Compound & Symmetry & System & Functional & Remark & Formation energy ΔEf with the Fermi level at the center of the bandgap [eV] \\
\hline
Cu1 In1 Mg2 S4 & I-42m & Eu-for-In substitution, in the growth regime where the defect forms most readily & r2SCAN with HSE06 band edges & - & 1.40 \\
Cd1 Se2 Zn1 & P3m1 & Li-for-Cd substitution, in the growth regime where the defect forms most readily & r2SCAN+rVV10 with HSE06 band edges & - & 0.06 \\
TbBi2O4Br & P4/mmm & Bi vacancy, in the growth that favours it most & r2SCAN with HSE06 band edges & further charges may be stable & 3.59 \\
alpha-AgSbS2 & C2/c & Sn on Sb's site, in the growth that favours it most & r2SCAN with HSE06 band edges & - & 0.35 \\
Mg1 N2 Zn2 & P-3m1 & Zn on the Mg site, in equilibrium with the host's decomposition products & r2SCAN with HSE06 band edges & - & 0.74 \\
silver indium sulfide & R-3m & In vacancy, in the growth regime where the defect forms most readily & r2SCAN with HSE06 band edges & further charges may be stable & 1.71 \\
S2 Sc2 Te1 & Immm & F-for-S substitution, in the growth regime where the defect forms most readily & r2SCAN+rVV10 with HSE06 band edges & further charges may be stable & 0.90 \\
tetragonal lanthanum oxyfluoride & - & H interstitial, in the growth regime where the defect forms most readily & r2SCAN with HSE06 band edges & - & 1.76 \\
P4 Pr3 Rb3 S16 & P-1 & Pr vacancy, 2i site, fractional coordinates 0.25, 0.47, 1.0, growth regime where this defect forms most readily & r2SCAN+rVV10 with HSE06 band edges & further charges may be stable & 1.11 \\
Ba1 Cu1 Te3 Y1 & Cmcm & Y on the Cu site, in the growth regime where the defect forms most readily & r2SCAN+rVV10 with HSE06 band edges & further charges may be stable & 2.37 \\
Ba3In2P4 & C2/c & In vacancy, in the growth that favours it most & r2SCAN+rVV10 with HSE06 band edges & further charges may be stable & 1.93 \\
Mg1 N5 O2 P3 Sr1 & P2_1/c & H interstitial, in the growth regime where the defect forms most readily & r2SCAN with HSE06 band edges & - & 2.09 \\
Ir3 Mg1 Sb3 Ta2 & Cc & C-for-Sb substitution, under growth conditions most conducive to the defect, on the 4a site at (0.25, 0.25, 0.26) & r2SCAN with HSE06 band edges & - & 5.36 \\
Ag1 Al2 Cu1 S4 & I-42m & Cu vacancy, in the growth regime where the defect forms most readily & r2SCAN with HSE06 band edges & - & -0.49 \\
As4 Be1 Mg1 Sn2 & I-4 & vanadium-for-Sn substitution, 2d position, fractional coordinates 0, 0.5, 0.75, optimal growth conditions for forming this defect & r2SCAN+rVV10 with HSE06 band edges & - & 1.51 \\
B1 Ga7 N8 & Cm & B vacancy, in the growth regime where the defect forms most readily & r2SCAN with HSE06 band edges & - & 4.02 \\